Simulation summary

[DFT-r2SCAN] monoclinic La5Fe2 in C2/c: second-order elastic constant C46 = -0.8 GPa
[DFT-r2SCAN] triclinic CuV3O8 in P-1: second-order elastic constant C24 = -31.7 GPa, second-order elastic constant C25 = -13.7 GPa, second-order elastic constant C26 = -20.8 GPa, second-order elastic constant C34 = -39.5 GPa, second-order elastic constant C35 = -10.6 GPa, second-order elastic constant C36 = -16.8 GPa
[DFT-r2SCAN] orthorhombic YGa4 in Imma: second-order elastic constant C44 = 38.6 GPa, second-order elastic constant C55 = 25.6 GPa, second-order elastic constant C66 = 48.8 GPa
[r2SCAN+rVV10] orthorhombic zinc telluride (ZnTe) in Cmcm: second-order elastic constant C11 = 110 GPa, second-order elastic constant C12 = 32.8 GPa, second-order elastic constant C13 = 56.9 GPa, second-order elastic constant C22 = 60.4 GPa, second-order elastic constant C23 = 6.5 GPa, second-order elastic constant C33 = 59.8 GPa